Calculated properties

Task: estimate the ωB97M-V/SMD//B3LYP-D4 with no outer waters result for the aqueous conversion of [La(C4H3O6)(H2O)6] (tricapped trigonal prismatic, singlet, ligand bound by 1 alcohol O, 1 alcohol OH and 1 carboxyl O, protonated at coordinated alcohol O) to [La(C4H3O6)(H2O)4] (capped trigonal prismatic, singlet, ligand bound by 1 alcohol O, 1 alcohol OH and 1 carboxyl O, protonated at coordinated alcohol O) (balanced by liquid water; ligand, in any protonation state: L-tartrate) (remark: not checked against measurements).
Answer: Gibbs energy change under standard-state conditions at 25 °C 2.7 kJ/mol

Q: What does ωB97M-V/SMD//B3LYP-D4 with no outer waters give for the aqueous conversion of [Hf(C6H5O)(OH)3(H2O)2] (distorted octahedral, singlet, ligand bound by 1 phenolic O) to [Hf(C6H5O)(OH)3(H2O)3] (pentagonal bipyramidal, singlet, ligand bound by 1 phenolic O) (balanced by liquid water; ligand, in any protonation state: phenolate) (remark: not checked against measurements)?
A: The Gibbs energy change under standard-state conditions at 25 °C is 22.4 kJ/mol.

Q: What does ωB97M-V/SMD//B3LYP-D4 with no outer waters give for the aqueous conversion of [Hf(C3H4O3)(OH)4]²⁻ (distorted octahedral, singlet, ligand bound by 1 alcohol O and 1 carboxyl O) to [Hf(C3H5O3)(OH)5]²⁻ (octahedral, singlet, ligand bound by 1 carboxyl O, protonated at alcohol O) (balanced by liquid water; ligand, in any protonation state: L-lactate) (remark: not checked against measurements)?
A: The Gibbs energy change under standard-state conditions at 25 °C is 29.5 kJ/mol.

Task: estimate the PBE0-D3(BJ)/SMD//B3LYP-D4 with no outer waters result for the aqueous conversion of [La(C6H5O7)(OH)(H2O)5]⁻ (square antiprismatic, singlet, ligand bound by 2 carboxyl O, protonated at alcohol O) to [La(C6H5O7)(OH)(H2O)3]⁻ (pentagonal bipyramidal, singlet, ligand bound by 1 alcohol OH and 2 carboxyl O, protonated at coordinated alcohol O) (balanced by liquid water; ligand, in any protonation state: citrate) (remark: not checked against measurements).
Answer: Gibbs energy change under standard-state conditions at 25 °C -23.6 kJ/mol

Q: What does r2SCAN-D4/SMD//B3LYP-D4 with no outer waters give for the aqueous conversion of [Pb(C4H5O6)(H2O)4]⁺ (roughly square pyramidal, singlet, ligand bound by 1 carboxyl O, protonated at alcohol O ×2 and carboxyl O) to [Pb(C4H5O6)(H2O)3]⁺ (seesaw, singlet, ligand bound by 1 carboxyl O, protonated at alcohol O ×2 and carboxyl O) (balanced by liquid water; ligand, in any protonation state: L-tartrate) (remark: not checked against measurements)?
A: The Gibbs energy change under standard-state conditions at 25 °C is 3.7 kJ/mol.

Task: estimate the ωB97M-V/SMD//B3LYP-D4 with no outer waters result for the aqueous conversion of [Zn(C6H12NO4)(H2O)2]⁺ (distorted octahedral, singlet, ligand bound by 2 alcohol OH, 1 amine N and 1 carboxyl O, protonated at coordinated alcohol O ×2) to [Zn(C6H12NO4)(H2O)3]⁺ (octahedral, singlet, ligand bound by 1 alcohol OH, 1 amine N and 1 carboxyl O, protonated at alcohol O and coordinated alcohol O) (balanced by liquid water; ligand, in any protonation state: bicinate) (remark: not checked against measurements).
Answer: Gibbs energy change under standard-state conditions at 25 °C 22.5 kJ/mol

Task: estimate the r2SCAN-D4/SMD//B3LYP-D4 with no outer waters result for the aqueous conversion of [Ce(C4H4O5)(H2O)6]⁺ (tricapped trigonal prismatic, doublet, ligand bound by 1 alcohol OH and 2 carboxyl O, protonated at coordinated alcohol O) to [Ce(C4H4O5)(H2O)6]⁺ (square antiprismatic, doublet, ligand bound by 2 carboxyl O, protonated at alcohol O) (ligand, in any protonation state: L-malate) (remark: not checked against measurements; Ce's f orbital was held fixed, which can move it by several kJ/mol).
Answer: Gibbs energy change under standard-state conditions at 25 °C 5.9 kJ/mol

Task: estimate the PBE0-D3(BJ)/SMD//B3LYP-D4 with no outer waters result for the aqueous conversion of [MoO(C2H4NO2)(OH)2(H2O)] (distorted octahedral, doublet, ligand bound by 1 amine N and 1 carboxyl O) to [MoO(C2H5NO2)(OH)3] (trigonal bipyramidal, doublet, ligand bound by 1 carboxyl O, protonated at amine N) (balanced by liquid water; ligand, in any protonation state: glycinate) (remark: not checked against measurements).
Answer: Gibbs energy change under standard-state conditions at 25 °C -5.5 kJ/mol

Q: What does LC-ωPBE-D3(BJ)/SMD//B3LYP-D4 with no outer waters give for the aqueous conversion of [Cu(NH2OH)3(H2O)3]²⁺ (octahedral, doublet, ligand bound by 1 O on N and 2 amine N, protonated at O on N ×2 and amine N) to [Cu(NH2OH)3(H2O)2]²⁺ (square pyramidal, doublet, ligand bound by 1 O on N and 2 amine N, protonated at O on N ×2 and amine N) (balanced by liquid water; ligand, in any protonation state: hydroxylamine) (remark: not checked against measurements)?
A: The Gibbs energy change under standard-state conditions at 25 °C is -2.5 kJ/mol.

Q: What does ωB97M-V/SMD//B3LYP-D4 with no outer waters give for the aqueous conversion of [Sn(NH3)(H2O)4]²⁺ (roughly square pyramidal, singlet) to [Sn(NH3)(H2O)5]²⁺ (pentagonal pyramidal, singlet) (balanced by liquid water) (remark: not checked against measurements)?
A: The Gibbs energy change under standard-state conditions at 25 °C is 3.9 kJ/mol.

Task: estimate the PBE0-D3(BJ)/SMD//B3LYP-D4 with no outer waters result for the aqueous conversion of [Co(H3SiO4)(OH)(H2O)4]⁺ (octahedral, singlet, ligand bound by 1 O, protonated at O ×3) to [Co(H3SiO4)(OH)(H2O)4]⁺ (octahedral, quintet, ligand bound by 1 O, protonated at O ×3) (ligand, in any protonation state: silicate) (remark: not checked against measurements).
Answer: Gibbs energy change under standard-state conditions at 25 °C -31.7 kJ/mol

Q: What does LC-ωPBE-D3(BJ)/SMD//B3LYP-D4 with no outer waters give for the aqueous conversion of [Ti(NO3)(H2O)5]²⁺ (pentagonal bipyramidal, doublet, ligand bound by 2 O) to [Ti(NO3)(H2O)6]²⁺ (square antiprismatic, doublet, ligand bound by 2 O) (balanced by liquid water; ligand, in any protonation state: nitrate) (remark: not checked against measurements)?
A: The Gibbs energy change under standard-state conditions at 25 °C is 28.9 kJ/mol.

Q: What does r2SCAN-D4/SMD//B3LYP-D4 with no outer waters give for the aqueous conversion of [Zn(C10H13N2O8)]⁻ (distorted octahedral, singlet, ligand bound by 2 amine N and 4 carboxyl O, protonated at carboxyl O) to [Zn(C10H13N2O8)(H2O)]⁻ (octahedral, singlet, ligand bound by 2 amine N and 3 carboxyl O, protonated at carboxyl O) (balanced by liquid water; ligand, in any protonation state: ethylenediaminetetraacetate) (remark: not checked against measurements)?
A: The Gibbs energy change under standard-state conditions at 25 °C is 11.6 kJ/mol.

Q: What does ωB97M-V/SMD//B3LYP-D4 with 12 explicit outer waters and a learned potential's vibrations give for the aqueous conversion of [Pb(C4H3O6)(H2O)2]⁻ (square pyramidal, singlet, ligand bound by 1 alcohol O, 1 alcohol OH and 1 carboxyl O, protonated at coordinated alcohol O) to [Pb(C4H3O6)(H2O)]⁻ (seesaw, singlet, ligand bound by 1 alcohol O, 1 alcohol OH and 1 carboxyl O, protonated at coordinated alcohol O) (balanced by liquid water; ligand, in any protonation state: L-tartrate) (remark: not checked against measurements; unsure by about 10 kJ/mol)?
A: The Gibbs energy change under standard-state conditions at 25 °C is 3.0 kJ/mol.

Task: estimate the r2SCAN-D4/SMD//B3LYP-D4 with no outer waters result for the aqueous conversion of [Co(NO3)2(H2O)4]⁺ (octahedral, singlet, ligand bound by 2 O) to [Co(NO3)2(H2O)3]⁺ (pentagonal bipyramidal, quintet, ligand bound by 4 O) (balanced by liquid water; ligand, in any protonation state: nitrate) (remark: not checked against measurements).
Answer: Gibbs energy change under standard-state conditions at 25 °C 13.3 kJ/mol

Task: estimate the r2SCAN-D4/SMD//B3LYP-D4 with no outer waters result for the aqueous conversion of [Sc(C2O4)2(H2O)3]⁻ (pentagonal bipyramidal, singlet, ligand bound by 4 carboxyl O) to [Sc(C2O4)2(H2O)2]⁻ (octahedral, singlet, ligand bound by 4 carboxyl O) (balanced by liquid water; ligand, in any protonation state: oxalate) (remark: not checked against measurements).
Answer: Gibbs energy change under standard-state conditions at 25 °C 3.6 kJ/mol